Calculations on a near-interface dangling-bond defect on a Si atom bonded to three O atoms, in SiO2 on (001) silicon (model 3) (3.6 Å into the amorphous SiO2 from interface 2, total charge 0, reaction: Si• + HCl → Si-Cl + H) with RPBE (remark: one path at one site in one model; the released atom ends up bonded, not free; not checked against measurements) yield a forward barrier height of 0.44 eV.